Computed values

Calculations on electron carriers in Bi2Sn2Se5 in P-3m1, no. 164 with r²SCAN with spin–orbit coupling (remark: The undoped crystal's own electrons and holes change the coefficient by 10 μV/K or more up to 10¹⁹ per cm³ at 300 K, up to 10²⁰ at 600 K and up to 10²⁰ at 900 K, and the second set's often at heavier doping and lower temperature too. Those values, of which some even have their sign reversed, hang on the gap, and on giving electrons and holes the same relaxation time. r2SCAN usually makes a gap too narrow. HSE06 gives these bands a gap of 0.14 eV) yield a highest power factor over relaxation time (300 K) of 2.6 ×10¹⁰ W/(m K² s), a highest power factor over relaxation time (600 K) of 8.2 ×10¹⁰ W/(m K² s) and a highest power factor over relaxation time (900 K) of 23 ×10¹⁰ W/(m K² s).